Simulation summary

cesium molybdenum chloride (Cs<sub>2</sub>MoCl<sub>5</sub>) [P4/mmm] by HISS (remark: not the ground state; doubtful) -> hole mass (harmonic mean over directions) 2.197 m_e
GeSe<sub>2</sub>O<sub>8</sub> [C2/m] by r2SCAN+rVV10 -> formation energy -0.8 eV per atom